First-principles data

Q: What does r²SCAN give for a (1 1 0)-oriented surface of AgPtTeO6 in No. 15 (outermost layer PtO (out of PtTeO2), subsurface half a plane of O, half a plane of O, TeO (out of PtTeO2) and O, from the bulk band edges)?
A: The CBM depth below vacuum is 6.20 eV.

Task: estimate the RPA+ on r2SCAN's orbitals result for magnesium hopping between interstitial positions in orthorhombic Si2N2O (q=+2) (remark: this method missed its lab check).
Answer: ΔEm ([0 0 1] direction) 0.72 eV

Task: estimate the r²SCAN result for a (0 0 1)-oriented surface of Nd2US5 in No. 62 (outermost layer S, subsurface 3 S, from the bulk band edges) (remark: 4f levels left out).
Answer: ionization energy 5.15 eV

Task: estimate the r2SCAN+rVV10 result for a (0 1 0)-oriented surface of Ag2HgGeSe2S2 in No. 42 (outermost layer half a plane of Ag, subsurface Se).
Answer: calculated Eg,surf 0.20 eV